Calculated properties

rev-vdW-DF2 predicts that the reaction WCl5* + H* → WCl4* + HCl* on Si-terminated tetragonal WSi2(112) precovered with 7.2 H per nm² (1.24 nm² cell) (remark: the layer rearranges into a higher form than its reference, and a lower one may exist; the barrier may be too low, as DFT didn't follow the whole path; DFT didn't follow the whole path) has a r(W···Cl) of the scissile bond in the transition structure of 2.67 Å, a chlorine-hydrogen distance in the activated complex (bond being formed) of 1.41 Å, a rigid-slab imaginary frequency at the first-order saddle point, given as a positive number of 145 cm-1, a net charge on the adsorbate at the saddle point (Bader partitioning) of -0.67 e and a ΔE_ZPE‡ for the forward reaction of -0.09 eV.